crystal  system  functional  remark  trap energy ET − EV for the -2/-3 transition, with respect to the Si0.25Ge0.75 valence band [eV]  (-2/-3) charge transition level below the CBM of Si0.25Ge0.75 [eV]  (-2/-3) charge transition level above the VBM of amorphous SiO2 [eV]  (-2/-3) charge transition level below the CBM of amorphous SiO2 [eV]  trap energy ET − EV for the -3/-4 transition, with respect to the Si0.25Ge0.75 valence band [eV]  (-3/-4) charge transition level below the CBM of Si0.25Ge0.75 [eV]
V_Si near the SiO2/Si0.25Ge0.75(001) interface (Si0.25Ge0.75 strain-relaxed)  8.0 Å from interface 1 on the Si0.25Ge0.75 side, at a site with 3 Ge and 1 Si nearest neighbours  hybrid DFT (HSE06)  one site in one model; one charge is only metastable; includes a wider rearrangement of the stack; not converged with the cell's size; this method missed its lab check  0.84  -0.01  5.21  2.26  1.14  -0.31